Simulation summary

## bare ruthenium(0001), tricarbonyl(trimethylenemethane)ruthenium adsorbed on a full inhibitor layer of thiophene (bound by thiophene → C4H4S*; 2.5 per nm²), 1.57 nm² periodic slab model
optB88-vdW//r2SCAN+rVV10 results
remark: not checked against measurements
molecular adsorption energy (negative if bound): -0.90 eV

## amorphous Si3N4 surface with 4.3 NH2 nm⁻² and 4.3 NH nm⁻², RuO4 adsorbed on a full inhibitor layer of butanoic acid (bound by nPrCOOH + NH2* → C4H7O2* + NH3; 4.3 per nm²), 1.16 nm² periodic slab model
HSE06-D3(BJ)//r2SCAN+rVV10 results
remark: not checked against measurements; one patch of a glass that a learned potential made; the slab has a lower form
molecular adsorption energy (negative if bound): -0.54 eV

## bare tungsten(110), HfCl4 adsorbed on a full inhibitor layer of (dimethylamino)dimethyl(octyl)silane (bound by SiMe2(nOct)(NMe2) → SiC11H26N* + CH3*; 1.3 per nm²), less one molecule per cell,, 1.48 nm² periodic slab model
optB88-vdW//r2SCAN+rVV10 results
remark: not checked against measurements
molecular adsorption energy (negative if bound): -2.26 eV

## bare TiN(100), tricarbonyl(trimethylenemethane)ruthenium adsorbed on a full inhibitor layer of hexanethiol (bound by HexSH → C6H13S* + ½ H2; 5.6 per nm²), less one molecule per cell,, 1.78 nm² cell
optB88-vdW//r2SCAN+rVV10 results
remark: not checked against measurements; its electronic state is in doubt
molecular adsorption energy (negative if bound): -0.76 eV

## bare molybdenum(110), HfCl4 adsorbed on a full inhibitor layer of butylphosphonic acid (bound by BuPO3H2 → PC4H10O3* + ½ H2; 5.9 per nm²), 1.54 nm² periodic slab model
rev-vdW-DF2//r2SCAN+rVV10 results
remark: not checked against measurements
molecular adsorption energy (negative if bound): -0.31 eV

## amorphous Al2O3 with 7.2 OH/nm², CF3COOH adsorbed, 1.11 nm² periodic slab model
ωB97M-V//r2SCAN+rVV10 results
remark: not checked against measurements; one patch of a glass that a learned potential made; the slab has a lower form
molecular adsorption energy (negative if bound): -1.28 eV

## bare copper(111), tetraisopropoxohafnium adsorbed, 1.48 nm² periodic slab model
r2SCAN+rVV10 results
molecular adsorption energy (negative if bound): -1.99 eV

## model SiOCH: methylated a-SiO2, 2.8 Si-CH3 nm⁻², 1.4 OH nm⁻², isopropanol adsorbed, 1.45 nm² periodic slab model
HSE06-D3(BJ)//r2SCAN+rVV10 results
remark: not checked against measurements; one patch of a glass that a learned potential made; the slab may have a lower form
molecular adsorption energy (negative if bound): -0.85 eV

## amorphous HfO2 with 6.7 OH/nm², HfCl4 adsorbed on a full inhibitor layer of butylphosphonic acid (bound by BuPO3H2 + OH* → PC4H10O3* + H2O; 3.3 per nm²), 1.19 nm² periodic slab model
r2SCAN+rVV10 results
remark: not checked against measurements; it binds more strongly between the inhibitors; one patch of a glass that a learned potential made
molecular adsorption energy (negative if bound): -1.30 eV

## hydroxylated monoclinic ZrO2 (-111) surface with a bridging OH density of 4.5 nm⁻², tricarbonyl(trimethylenemethane)ruthenium adsorbed on a full inhibitor layer of trimethoxy(propyl)silane (bound by Si(nPr)(OMe)3 + H* → SiC5H13O2* + CH4O; 2.3 per nm²), less one molecule per cell,, 1.33 nm² periodic slab model
rev-vdW-DF2//r2SCAN+rVV10 results
remark: not checked against measurements
molecular adsorption energy (negative if bound): -0.87 eV

## bare cobalt(0001), HfI4 adsorbed, 0.84 nm² periodic slab model
RPBE//r2SCAN+rVV10 results
remark: not checked against measurements
molecular adsorption energy (negative if bound): -1.44 eV

## pristine C54-TiSi2(001), bis(cyclopentadienyl)dimethylhafnium adsorbed, 1.57 nm² periodic slab model
r2SCAN+rVV10 results
remark: not checked against measurements; a lower, reacted state exists; the slab has a lower form
molecular adsorption energy (negative if bound): -1.44 eV